N$_{5}$Ti$_{4}$Zr (Immm, No. 71)
functional: r2SCAN
mean atomic volume: 10.1 Å³ per atom